Simulation summary

[ωB97M-V/SMD//B3LYP-D4] TS2 for cleavage of the Si–N bond of SiF3–NHSiF3 (silicon nitride cluster model) by aqueous H3PO4, 3 further explicit waters, etchant at 1 mol/L, associative path; at this point: Si-O forms: Si-N Wiberg bond order (bond to the leaving group) = 0.71, intrinsic atomic orbital charge on the central Si = 1.98 e, intrinsic atomic orbital charge on the leaving N = -1.22 e, Si-O Wiberg bond order (forming bond) = 0.07
[rev-vdW-DF2] an adlayer of dmap on Al/Cu-terminated θ-CuAl2(101), 1.41 nm² cell, dmap: 1-dimethylamino-2-propoxide (remark: the surface itself rearranges; at best metastable in rev-vdW-DF2; lies above a mixture of thinner and denser layers in rev-vdW-DF2): work function (2.8 per nm²) = 2.49 eV, mean Bader charge per adsorbate (2.8 per nm²) = -0.96 e
[harmonic transition-state theory on RPBE//rev-vdW-DF2] CH3CH(CH3)OH* dissociation to CH3CH(CH2)OH* + H* on F/Ru(0001) with 11.8 F atoms/nm², 1.02 nm² of surface per periodic cell (remark: the barrier may be too high, as the path starts above the reactants' lowest state; any barrier to entering the layer is left out; may be too fast, as any rise to the separated fragments isn't counted): log10 of the reaction probability per collision from the gas (300 °C, if the layer doesn't block it) = -19.7
[PBEsol on r2SCAN+rVV10 geometries] polar Pca2_1 Hf0.5Zr0.5O2(001) slab between the (110) faces of two molybdenum electrodes shorted together, 8 cation planes thick, ordered alloy, bcc Mo strained to fit the film, single domain, polarization counted from cubic fluorite, with Sn in place of all the outermost cations at its top interface, polarized toward the top interface (remark: not checked against measurements; an interface reacted): shift of the top interface's electron barrier from the stoichiometric interface's = 0.28 eV
[r²SCAN] cubic Sc2O3 [Ia-3], F on O's site next to interstitial H, charge -1, C1 symmetry, atom: the defect's F, with 4 Sc and 1 O as neighbours: on-site force constant (stiffest axis, with all other atoms held) = 9.09 eV/Å², on-site force constant (middle axis, with all other atoms held) = 6.21 eV/Å², on-site force constant (softest axis, with all other atoms held) = 3.03 eV/Å²
[harmonic transition-state theory on r2SCAN+rVV10//rev-vdW-DF2] reaction RuF* → Ru* + F* on Ru/Si-terminated CsCl-type RuSi(110) precovered with 14.4 Ru per nm², 0.97 nm² of surface per periodic cell (remark: the same calculation in rev-vdW-DF2 missed its lab check on clean surfaces' barriers; the surface itself rearranges; the program warned about an electronic state): log10 of the forward rate constant in s⁻¹ (200 °C) = 4.7, log10 of the forward rate constant in s⁻¹ (300 °C) = 6.1, log10 of the forward rate constant in s⁻¹ (400 °C) = 7.0, log10 of the backward rate constant in s⁻¹ (300 °C, per site at unit coverages) = 4.4
[r²SCAN] cubic NbC [No. 225], indium substitutional on carbon, element-rich limits at μ_i = μ_i(pure element) or where a vacancy formation energy reaches zero, other compounds neglected (remark: not checked against measurements): solution energy (Nb-rich, In from bulk In) = 6.99 eV, solution energy (C-rich, In from bulk In) = 7.06 eV
[PBEsol on r2SCAN geometries] RhAl [Pm-3m], Si migration by the vacancy mechanism, starting from Si on Rh's site and a vacancy of Rh, whose lowest pair has Si moved to Al's site (remark: the same calculation in r2SCAN missed its lab check; an upper bound): activation energy of diffusion at a fixed vacancy concentration = 2.77 eV